Simulation summary

compound & symmetry & case & theory & shortest N-Mo distance [Å] & distance of N from the nearest ideal Mo site (a vacated one) [Å] \\
\hline
Mo & Im3̄m, no. 229 & bound vacancy–nitrogen pair, N at a site neighboring 5 Mo & DFT (r2SCAN) & 2.03 & 1.38 \\